Calculated properties

Q: What does SRH generation in a device model with HSE06 levels and capture coefficients give for calcium in a 800 nm film of Ga14In22N36 with a doping density of 4×10^17 cm^-3?
A: The log10 of the dark current is -15.0 A/cm².

Q: What does SRH generation in a device model with HSE06 levels and capture coefficients give for strontium in a 600 nm film of Ga19In17N36 with a doping density of 1×10^17 cm^-3?
A: The log10 of the dark current is -14.3 A/cm².

Q: What does drift-diffusion with capture rates from HSE06-corrected PBE levels and PBE couplings give for Te defect in Si (1.9 µm layer, doping level 1e16 cm⁻³)?
A: The log10 of the dark current is -19.2 A/cm².

Task: estimate the drift-diffusion with capture rates from HSE06-corrected PBE levels and PBE couplings result for the Te–Ga pair in 2 µm thick Si doped to 1 × 10¹⁵ cm⁻³.
Answer: log10 of the dark current -22.2 A/cm²

Task: estimate the VASP (PBE, one k-point) result for the Te–Sn complex in the 15 µm Si layer doped at 5×10¹⁴ cm⁻³.
Answer: log10 of the dark current -15.1 A/cm²